Computed values

Formula & Space group & System & Theory & Remark & Result \\
\hline
GeSi2O6 & C2 & neutral vacancy on the Ge sublattice, 36-atom supercell & PBE & - & total spin magnetic moment of the cell 3.999 μB; maximum site-projected spin moment 0.736 μB \\
Ga2S2Te & I41md & Hg incorporated on the Ga sublattice, substituted fraction x = 1/12 & PBE+D3 & - & total spin magnetic moment of the cell 0.998 μB; maximum site-projected spin moment 0.201 μB \\
CdTe & I-4m2 & In substituting for Cd, under +0.75% of biaxial strain in the (001) plane, 1 in 16 & HSE06 & - & total spin magnetic moment of the cell 0.997 μB; maximum site-projected spin moment 0.098 μB \\
Si7Ge & P-43m & neutral vacancy on the Si sublattice (next to 1 Ge and 3 Si), 32-atom supercell & PBE & doubtful: the moment doesn't fit the electron count, so bands are partly filled on this k-mesh & total spin magnetic moment of the cell 0.518 μB; maximum site-projected spin moment 0.044 μB \\
ScIn2GaO6 & R3 & neutral vacancy on the Ga sublattice, 40-atom supercell & PBE & - & total spin magnetic moment of the cell 3 μB; maximum site-projected spin moment 0.360 μB \\
GaAl2N3 & P63mc & C incorporated on the N sublattice (next to 1 Al and 3 Ga), 5.56% C doping & PBE & doubtful & total spin magnetic moment of the cell 0.120 μB; maximum site-projected spin moment 0.030 μB \\
InGa6AlN8 & Pm & C incorporated on the N sublattice (site 6 of 8), 12.5% C doping & TASK & doubtful: the moment doesn't fit the electron count, so bands are partly filled on this k-mesh & total spin magnetic moment of the cell 0.638 μB; maximum site-projected spin moment 0.137 μB \\
Mg4GeSiO8 & P3m1 & neutral vacancy on the Mg sublattice (site 2 of 2), 28-atom supercell & WC & - & total spin magnetic moment of the cell 2 μB; maximum site-projected spin moment 0.338 μB \\
Ge3Si3N8 & R3 & neutral vacancy on the Si sublattice, 28-atom supercell & mBJ & - & total spin magnetic moment of the cell 4 μB; maximum site-projected spin moment 0.587 μB \\
tetragonal CsHF2 & I4/mcm & neutral H vacancy, 32-atom cell & PBE & - & total spin magnetic moment of the cell 1 μB; maximum site-projected spin moment 0.374 μB \\
Hg6Se5Te & P3m1 & neutral vacancy on the Hg sublattice (site 5 of 6), 36-atom supercell & PBE & doubtful: the moment doesn't fit the electron count, so bands are partly filled on this k-mesh & total spin magnetic moment of the cell 0.646 μB; maximum site-projected spin moment 0.059 μB \\
CsH2PO4 (caesium dihydrogen phosphate) & P21/m & neutral O self-interstitial, 32-atom supercell & LDA & - & total spin magnetic moment of the cell 2 μB \\
MoSe2 (molybdenum(IV) selenide) & - & neutral vacancy on the Mo sublattice in a sheet, 36-atom supercell & PBEsol & doubtful: the moment doesn't fit the electron count, so bands are partly filled on this k-mesh & total spin magnetic moment of the cell 2.489 μB; maximum site-projected spin moment 0.114 μB \\
α-quartz beryllium difluoride & - & Li incorporated on the Be sublattice, 11.1% Li doping & WC & - & total spin magnetic moment of the cell 1 μB; maximum site-projected spin moment 0.184 μB \\
SnGe2Si5 & R3m & neutral Sn vacancy, 32-atom cell & HSE06 & doubtful & total spin magnetic moment of the cell 0.500 μB; maximum site-projected spin moment 0.058 μB \\
Mg7ZnO8 & Cmmm & Au incorporated on the Mg sublattice (site 3 of 3), 7.14% Au doping & r2SCAN & - & total spin magnetic moment of the cell 1 μB; maximum site-projected spin moment 0.515 μB \\